DFT results

r²SCAN+U run on rhombohedral Fr₃Mn₂O₈ (R3̄m, rhombohedral) finished: net moment = 0.08 μB per atom
r²SCAN+rVV10 run on orthorhombic CaPdSb₂ (Cmcm, orthorhombic) finished: field gradient Vzz (Ca) = -0.46 ×10²¹ V/m², field gradient's asymmetry (Ca) = 0.83, quadrupole coupling size (Ca) = 0.452 MHz, highest NQR line (Ca) = 0.090 MHz, field gradient Vzz (Pd) = 4.05 ×10²¹ V/m², field gradient's asymmetry (Pd) = 0.21
DFT (r2SCAN) run on hexagonal MgRh₆Ge₄ (P6̄m2, hexagonal) finished: mean interband ε2 from 800 to 2500 nm = 32
hybrid DFT (HSE06) run on orthorhombic CuAu₄Ga (Cmmm, orthorhombic) finished: computed band gap = 0.00 eV